r2SCAN+D3(BJ)-ATM run on tetragonal RuSiV (I4mm), fixed MoRuSi cell finished: density of states within about 0.2 eV of the Fermi level = 0.773 states/eV per atom, mean Fermi velocity = 2.963 10⁵ m/s, Drude plasma energy (mean over directions) = 4.092 eV, Drude plasma energy (in the basal plane) = 3.757 eV, Drude plasma energy (along c) = 4.690 eV, resistivity times mean free path, ρλ (mean over directions) = 10.98 10⁻¹⁶ Ω m²
HSE06 hybrid DFT run on monoclinic Si6TiWZr (P2) finished: density of states within about 0.2 eV of the Fermi level = 0.202 states/eV per atom
DFT (PBEsol) run on hexagonal MoN (P63/mmc), biaxially strained by -2.4% in the (11-20) plane finished: density of states within about 0.2 eV of the Fermi level = 0.375 states/eV per atom, energy relative to the unstrained cell = 29.37 meV/atom, mean in-plane stress, positive in tension = -20.25 GPa
HSE06 hybrid DFT run on tetragonal BaGa2GeMn (P4/mmm), biaxially strained by -1.2% in the (100) plane finished: density of states within about 0.2 eV of the Fermi level = 0.288 states/eV per atom, energy relative to the unstrained cell = 4.407 meV/atom, mean in-plane stress, positive in tension = -3.005 GPa
WC run on cubic GeLa3 (Pm-3m) finished: density of states within about 0.2 eV of the Fermi level = 1.220 states/eV per atom
DFT (PBEsol) run on L21 Co2GeMn, P = 10 GPa finished: density of states within about 0.2 eV of the Fermi level = 0.303 states/eV per atom, mean Fermi velocity = 5.246 10⁵ m/s, spin polarisation near the Fermi level = 96.51 %, largest spin moment on one atom = 2.937 μB; vs lab value: Co2GeMn (Fm-3m) at ambient pressure: ordered moment = 3.61 μB (for Mn, spin moment, neutron scattering)
DFT-LDA run on cubic CoIr7 (Fm-3m) finished: density of states within about 0.2 eV of the Fermi level = 1.231 states/eV per atom, largest spin moment on one atom = 0.001 μB
AM05 run on tetragonal AlMoPt2 (P4/mmm) finished: density of states within about 0.2 eV of the Fermi level = 0.723 states/eV per atom, mean Fermi velocity = 4.317 10⁵ m/s